Simulation summary

NiAs-type IrSb, (10-10)-oriented surface by DFT (PBEsol) → work function 4.8 eV